Ga6NSb2PAs2 [No. 6] was studied in SOGGA, where its density of states N(E) averaged over approximately EF ± 0.4 eV equals 0.144 states/eV per atom.
Within HISS, Sn replacing Si (Sn_Si) in La3PdAl3Si2 (lanthanum palladium aluminum silicide) [No. 157] (substitution level 1/12) is found to have a density of states N(E) averaged over approximately EF ± 0.4 eV of 0.369 states/eV per atom.
Within GFN1-xTB (tight binding), Nb substituting for Ti in Ti4O5 [I4/m] (1 in 16) is found to have a density of states N(E) averaged over approximately EF ± 0.4 eV of 1.742 states/eV per atom.
LaCu4P3 (lanthanum copper phosphide) [No. 123] was studied in HISS, where its density of states N(E) averaged over approximately EF ± 0.4 eV equals 0.264 states/eV per atom.
Within SG4, Nb4Si4BiSb3 [No. 107] is found to have a density of states N(E) averaged over approximately EF ± 0.4 eV of 0.251 states/eV per atom.
Si replacing As (Si_As) in Ir4La2AsP3 [No. 115] (substitution level 1/4) was studied in GGA-PBEsol, where its density of states N(E) averaged over approximately EF ± 0.4 eV equals 0.452 states/eV per atom.
Cl replacing O (Cl_O) (site 1 of 3) in RuO2 (ruthenium(IV) oxide) [No. 12] (substitution level 1/24) was studied in r²SCAN+rVV10, where its density of states N(E) averaged over approximately EF ± 0.4 eV equals 0.555 states/eV per atom.
Within DFT-LDA, intermetallic FeNi6Ga [No. 123] is found to have a density of states N(E) averaged over approximately EF ± 0.4 eV of 0.871 states/eV per atom, a degree of spin polarisation around EF of -29.70 % and a max. atomic spin moment ms of 2.718 Bohr magnetons.
tetragonal yttrium disilicide was studied in DFT-LDA, where its density of states N(E) averaged over approximately EF ± 0.4 eV equals 0.457 states/eV per atom.
Os replacing Fe (Os_Fe) in intermetallic FeRhCu2 [No. 119] (substitution level 1/8) was studied in GGA-PBEsol, where its density of states N(E) averaged over approximately EF ± 0.4 eV equals 0.719 states/eV per atom, its degree of spin polarisation around EF equals -22.83 %, its total spin moment ms of the cell equals 24.97 Bohr magnetons and its max. atomic spin moment ms equals 3.021 Bohr magnetons.
Pd replacing Cu (Pd_Cu) (site 1 of 3) in intermetallic AuCu6Sn5 [No. 187] (substitution level 1/18) was studied in r²SCAN+rVV10, where its density of states N(E) averaged over approximately EF ± 0.4 eV equals 0.335 states/eV per atom.
V-phase AlSc2Si2 was studied in HSEsol, where its density of states N(E) averaged over approximately EF ± 0.4 eV equals 0.285 states/eV per atom.
Within r2SCAN meta-GGA, a neutral vacant Fe site (Va_Fe) in intermetallic Ta3Fe [No. 223] (supercell size: 32 atoms) is found to have a density of states N(E) averaged over approximately EF ± 0.4 eV of 0.713 states/eV per atom.
Within HISS, Ba2Pd3AgSb4 (barium palladium silver antimonide) [No. 115] is found to have a density of states N(E) averaged over approximately EF ± 0.4 eV of 0.374 states/eV per atom.
Within r2SCAN meta-GGA, Zn replacing Au (Zn_Au) in intermetallic Pd2NiAu [No. 123] (substitution level 1/8) is found to have a density of states N(E) averaged over approximately EF ± 0.4 eV of 0.775 states/eV per atom, a total spin moment ms of the cell of 11.67 Bohr magnetons and a max. atomic spin moment ms of 1.027 Bohr magnetons.
A neutral vacant Ni site (Va_Ni) (site 2 of 8) in Ni31Si12 (nickel silicide) [No. 150] (supercell size: 43 atoms) was studied in DFT-LDA, where its density of states N(E) averaged over approximately EF ± 0.4 eV equals 0.681 states/eV per atom.
LaScC (lanthanum scandium carbide) [No. 59] was studied in AM05, where its density of states N(E) averaged over approximately EF ± 0.4 eV equals 0.971 states/eV per atom.
intermetallic NbCr2 [No. 141] was studied in r2SCAN meta-GGA, where its density of states N(E) averaged over approximately EF ± 0.4 eV equals 1.033 states/eV per atom.
Sn replacing Pt (Sn_Pt) in intermetallic Pt2CuAl [No. 123] (substitution level 1/16) was studied in r2SCAN meta-GGA, where its density of states N(E) averaged over approximately EF ± 0.4 eV equals 0.271 states/eV per atom.
Neutral antisite Nb on the Sb sublattice (Nb_Sb) in Nb5GaSb2 (niobium gallium antimonide) [No. 15] (supercell size: 32 atoms) was studied in HISS, where its density of states N(E) averaged over approximately EF ± 0.4 eV equals 0.427 states/eV per atom.
Within r2SCAN meta-GGA, Nb replacing W (Nb_W) in B2 MoW (with 25% niobium) is found to have a density of states N(E) averaged over approximately EF ± 0.4 eV of 0.470 states/eV per atom.
A neutral vacant Si site (Va_Si) in Au5AgSi (gold silver silicide) [No. 123] (supercell size: 28 atoms) was studied in HSE06 hybrid DFT, where its density of states N(E) averaged over approximately EF ± 0.4 eV equals 0.238 states/eV per atom.
Within GGA-PBEsol, a neutral vacant In site (Va_In) in Sr2In2Bi2As (strontium indium bismuth arsenide) [No. 12] (supercell size: 28 atoms) is found to have a density of states N(E) averaged over approximately EF ± 0.4 eV of 0.346 states/eV per atom.
Within r2SCAN meta-GGA, Ba replacing Sr (Ba_Sr) (11-fold site) in Sr3Sn4Sb (strontium tin antimonide) [No. 140] (substitution level 1/12) is found to have a density of states N(E) averaged over approximately EF ± 0.4 eV of 0.468 states/eV per atom.